Q: What does DFT (LDA) give for KTaO3 perovskite ((110) film at +2% biaxial strain, space group Cmm2, pseudocubic axes a ≤ b) (remark: not checked against measurements)?
A: The lattice parameter a is 3.969 angstrom, the b is 3.969 angstrom, the c lattice parameter is 4.036 angstrom, the volume per formula unit is 63.55 Å³, the mean angle subtended at a shared anion by adjacent octahedral cations is 176.4 ° and the maximum deviation from 90° of the angles between lattice vectors is 2.0 °.

Task: estimate the LAK on r2SCAN geometries result for an O atom (bonded to 2 Ga and 1 Zn; 2.06 Å from the defect) at an O vacancy holding two H (charge +2; as one H on metal and a hydroxyl; the missing O was bonded to 1 Ga and 3 Zn; nearest metals Zn at 1.8 Å, Zn at 1.9 Å, Ga at 2.2 Å, Zn at 2.9 Å and Ga at 3.3 Å) in amorphous indium gallium zinc oxide with an atomic ratio of In:Ga:Zn = 1:3:2 (remark: such values missed their lab check; a learned potential made the glass).
Answer: NQCC C_Q for ¹⁷O 4.39 MHz

Q: What does DD-r2SCAN give for gold in an interstitial position in α-Al2O3 (in its lowest form at each charge) (remark: a doubtful state; not checked against measurements)?
A: The minimum principal component of the elastic dipole tensor, charge state -1, Fermi level at the valence band maximum (positive for expansion) is 33.5 eV, the intermediate principal value of the elastic dipole tensor (positive = expansive) for charge state -1, Fermi level at the VBM is 47.5 eV and the largest elastic dipole eigenvalue at charge -1, Fermi energy at the valence-band maximum (positive if the lattice expands) is 54.2 eV.

Task: estimate the r2SCAN with HSE06 band edges result for Sr on Ga's site in ZnInGaO4 (R3m) (in the growth that favours it most, with chemical potentials relative to the elements of -5.3 eV for Sr and -3.76 eV for Ga) (remark: not converged with the cell's size; not checked against measurements).
Answer: defect formation energy ΔHD,q (q = +1, EF = EV) 3.23 eV

Q: What does r2SCAN+rVV10 give for the reaction Si-C + HCl → Si-Cl + H-C of one molecule with one Si-C bond in H-containing amorphous SiOCN (11 at.% H, simulated as Si40O40N18C10H14) (at one 2.03 Å bond picked for a low transition state, with the attacked Si bonded to 1 O, 1 N and 2 C, and the leaving C to 4 Si at angles of 99°, 115° and 116° to the bond, with the molecule beside it, before it reacts) (remark: the glass is a bond-switching model)?
A: The Si···C separation of the attacked centre and the leaving atom is 2.02 angstrom, the distance of the molecule's chlorine atom from the attacked silicon atom is 3.84 angstrom, the distance between the Cl of the molecule and the transferred H is 1.30 angstrom and the separation between the departing carbon and the hydrogen being transferred is 3.64 angstrom.

Q: What does HSE06 + transition-state theory with r2SCAN prefactors give for interstitial H in amorphous In-Ga-Sn oxide (In:Ga:Sn = 1:1:1) (mean over sites) (remark: a learned potential made the glass; not checked against measurements; in r2SCAN it would probably ionise first at some sites)?
A: The lg(k/s⁻¹) for the lowest-barrier H jump from metal to metal at 100 °C in charge state -1 is 4.2, the lg(k/s⁻¹) for the lowest-barrier H jump from metal to metal at 250 °C in charge state -1 is 6.8 and the lg(k/s⁻¹) for the lowest-barrier H jump from metal to metal at 400 °C in charge state -1 is 8.3.

Task: estimate the r2SCAN+rVV10 result for non-centrosymmetric orthorhombic Pca21 ZrO2 with Se on 1.56% of the anion positions (stress-free, Zr32O63Se cell, uniform polarization reversal through the tetragonal structure) (remark: the tetragonal structure is distorted).
Answer: volume per cation at the transition state 34.71 Å³ and calculated band gap Eg (at the transition state) 3.5 eV

Q: What does DFT-HSE06 give for calcium replacing zirconium complexed with carbon replacing oxygen in monoclinic ZrO2 (charge -1, spin 1/2, on the O site with 3 Zr at a mean 2.09 Å, about C1 symmetry, nucleus: O with 4 Zr at 2.12 to 2.27 Å, 2.7 Å from the atom with the most spin)?
A: The isotropic ¹⁷O hyperfine constant A_iso is -6.36 MHz, the A_dip(¹⁷O) (A∥ = A_iso + 2A_dip) is -2.00 MHz, the ¹⁷O CQ is -0.83 MHz, the electric field gradient asymmetry parameter is 0.35, the atomic spin population (Voronoi partitioning) is 0.014 electrons and the net s-electron spin within the atom's projector augmented-wave sphere is 0.001 electrons.

Q: What does one-shot HSE06 on r2SCAN+rVV10 orbitals and geometries give for a free-standing (100) slab of tetragonal (P42/nmc) Hf0.5Zr0.5O2 with 8 cation layers (indexed on a 3.6 × 3.6 × 5.2 Å cell, Hf and Zr in alternate planes, with 1 HF taken up on each face per 37 Å² cell) (remark: not checked against measurements)?
A: The E(parent bulk) − E(monoclinic P21/c bulk) is 125.5 meV per cation.

Q: What does HSE06 on r2SCAN geometries give for an O atom (bonded to 4 Zn; 2.85 Å from the defect) at an O vacancy (charge 0; the missing O was bonded to 3 Zn; nearest metals Zn at 1.6 Å, Zn at 1.7 Å, Zn at 2.1 Å, Zn at 3.0 Å and Zn at 3.0 Å) in amorphous In-Ga-Zn oxide (In:Ga:Zn = 1:1:4) (remark: such values missed their lab check; a learned potential made the glass)?
A: The NQCC C_Q for ¹⁷O is 2.01 MHz.

Task: estimate the r2SCAN on HSE06 geometries result for boron replacing silicon complexed with aluminum replacing silicon in beta-Si3N4 (charge -1, spin 1/2, about Cs symmetry, nucleus: Si with 4 N at 1.71 to 1.78 Å, 1.78 Å from the atom with the most spin).
Answer: atomic spin population (Voronoi partitioning) 0.003 electrons

Task: estimate the r2SCAN ΔSCF on r2SCAN+rVV10 geometries result for a C atom (bonded to 3 H and C; one of 6 alike) of intact adsorbed W(NtBu)2(NMe2)2 on bare cubic TaN(100), distorted (coverage 0.65 per nm²) (remark: not checked against measurements; the thin slab distorts; the surface is metastable, as it has a lower form; the slab is probably too thin, so it may be 0.4 eV off; at best metastable, as a reacted form is lower; a bond of the surface opens; the hole is probably overscreened in this small cell; a charge-transfer final state, so the main line may lie higher).
Answer: core-level C 1s binding-energy shift (relative to C bonded to 3 H and C in gaseous W(NtBu)2(NMe2)2, after adding the adsorbate-free surface's work function) -0.62 eV and final-state (screening) part of the C 1s shift (relative to C bonded to 3 H and C in gaseous W(NtBu)2(NMe2)2, after adding the adsorbate-free surface's work function) -1.12 eV

Task: estimate the rev-vdW-DF2 result for CH3N* on Al-terminated D0₂₃ (tI16) ZrAl3(110).
Answer: total net Bader charge summed over the adsorbate atoms -1.56 e, adsorption-induced work function change at a coverage of one adsorbate per 1.47 nm² -0.11 eV and ω_max of the adsorbate (harmonic) 2932 cm^-1

Q: What does DFT-r2SCAN give for an O vacancy near the interface of orthorhombic Hf0.5Zr0.5O2(100) on amorphous Al2O3 (2.1 Å into the orthorhombic Hf0.5Zr0.5O2 from interface 1, at a site bonded to 2 Hf + 1 Zr) (remark: one site in one model; shallow levels aren't counted)?
A: The favoured charge state with the Fermi level at the valence band edge of orthorhombic Hf0.5Zr0.5O2 is 2 e and the most stable charge state for EF at the conduction band minimum of orthorhombic Hf0.5Zr0.5O2 is 0.00 e.

Q: What does PW6B95-D3(BJ)//ωB97X-D3(BJ) give for the oxidative addition Ru(CH2CHCH2)2(g) + HCl(g) → RuH(CH2CHCH2)2Cl(g) (remark: the same calculation in ωB97M-V missed its lab check on transition metals' reaction enthalpies; a species has a lower, rearranged form)?
A: The heat of reaction ΔH at 298 K is -124.6 kJ mol⁻¹.

Q: What does HSE06+D3(BJ)//r2SCAN+rVV10 give for a cluster of 6 Mn atoms on a MoTe2 monolayer (lowest form found, unreacted with the surface) (remark: the same calculation in r2SCAN+rVV10 missed its lab check; rests on an intact structure that is metastable against reacting with the surface)?
A: The average energy per atom needed to remove all atoms of the cluster from the surface to vacuum as free atoms is 1.55 eV and the fragmentation energy, N → 4 + 2 atoms, both fragments adsorbed is 0.87 eV.

Q: What does harmonic transition-state theory on optB88-vdW//rev-vdW-DF2 give for the surface reaction HCN_ad → CH_ad + N_ad on Si-terminated NbSi2(10-12) in the presence of 3.9 coadsorbed Cl per nm² (1.53 nm² cell) (remark: the same calculation in rev-vdW-DF2 missed its lab check on clean surfaces' barriers; the barrier may be far too high, as the path may not begin at the reactant's lowest pose; any barrier to entering the layer is left out)?
A: The log10 of the probability of reaction per impinging gas molecule at 300 °C, provided the layer does not block it is 0.0.

Q: What does DFT-PBEsol give for indium segregated at the Cu(111)∥C-terminated 3C-SiC(-1-1-1) coincidence interface (one solute atom per 0.72 nm², matched at 13:9 surface cells, rotated by 13.9°, SiC strained by -1.4% and -1.4%) (remark: the same calculation in r2SCAN missed its lab check; an idealized interface, with no sites tried inside the SiC; includes a transfer of charge that parted faces wouldn't have)?
A: The change in ideal work of separation per segregant atom, Rice-Wang thermodynamic model, segregant on the SiC fracture surface (negative if embrittling) is -2.06 eV.

Q: What does r2SCAN+rVV10//rev-vdW-DF2 give for the reaction Rh(C2H4)2(Cp)* → Rh(cyclo[CCHCHCHCH])(C2H4)2* + H* on Rh(211) precovered with 7.9 NH per nm² (1.78 nm² cell) (remark: the same calculation in rev-vdW-DF2 missed its lab check on clean surfaces' barriers; the clean surface was searched harder than the layer; the slab's lower magnetic state isn't used; it binds differently on the clean surface; the clean surface's value is doubtful)?
A: The ΔETS relative to the clean surface (gas-phase reference for both) is 2.82 eV.

Task: estimate the r2SCAN molecular dynamics result for one impact of a neutral 50 eV Ar atom on Cl-covered Si0.5Ge0.5(100)(2×1) (two Cl per dimer, one on each atom) (incident at 75° from the normal, on a line that passes 1.96 Å from Cl 2.0 Å above the top and 1.78 Å from Cl 1.9 Å above the top, slab at 0 K, depths below the host's highest atom, negative above it) (remark: one trajectory, not a mean).
Answer: kinetic energy (KE) of the bombarding particle after 137.9 fs 47.03 eV

Task: estimate the HSE06 on r2SCAN+rVV10 geometries result for polar Pca2₁ ZrO2 with cation-site fractions of 6.25% Ge and 6.25% Sn (stress-free, one quasi-random Zr28Ge2Sn2O64 cell, uniform polarization reversal with oxygen crossing the cation planes, through Pbcm).
Answer: calculated band gap Eg (at the transition state) 5.1 eV

Q: What does LAK on r2SCAN geometries give for Te-doped InAlP2 (P4̅m2), 1.56% Te_P, 3.4×10²⁰ cm⁻³ (ordered alloy, periodic array of neutral dopants, at the undoped r2SCAN lattice, no spin-orbit coupling) (remark: not checked against measurements)?
A: The εF − εc for rigid undoped-host bands at matched electron concentration is 0.172 eV and the electronic density of states at EF from the undoped band structure, rigidly filled with the same number of conduction electrons is 3.7e+21 per eV per cm³.

Task: estimate the DFT-PBEsol result for the band of the rock of CH3 bonded to Si (mixed with the antisymmetric Si-C stretch of CH3 bonded to Si; the 3rd highest in wavenumber of 3 such; one mode per cell) at the reacting site after the step O-H* + SiMe3(OMe) → O-SiMe2(OMe)* + CH4 on amorphous SiO2 surface with 4.1 OH groups per nm² (1.5 nm² cell) (remark: not checked against measurements; one small patch, and a learned potential made the glass; the product may have lower forms).
Answer: integrated IR absorption intensity per cell, polarised along the surface normal 3.4 km/mol

Task: estimate the DFT-r2SCAN result for tantalum replacing tungsten complexed with phosphorus replacing selenium in 2H-WSe2 (2H polytype, at the measured lattice, charge 0, Cs symmetry, local vibrational mode: the 3rd highest of 3, mainly a stretch of Ta-P).
Answer: fractional contribution of the defect's phosphorus atom to the kinetic energy of the mode 0.84, squared amplitude of the normalized mass-weighted eigenvector on a Ta atom 2.42 Å from the defect P 0.09, squared amplitude of the normalized mass-weighted eigenvector on a W atom 2.38 Å from the defect P 0.03 and angle between the c axis and the displacement of the defect P atom 33 °